First-principles data

Nb2MoSiTe6 (Pnma) by optB86b-vdW -> density 7.00 g/cm³, energy above competing phases 4 meV/atom
cubic Si2O3Cl2 (I2_13) by HSE06 -> complexity factor of the electrons in HSE06 1, electron mass in HSE06, in the lightest direction 0.53 mₑ, electron mass in HSE06, in the heaviest direction 0.53 mₑ, least vertical distance from the electrons' band to the next, near its edge, in HSE06 1.96 eV, assured complexity factor of the electrons in HSE06 1, assured density-of-states mass of the electrons in HSE06 0.52 mₑ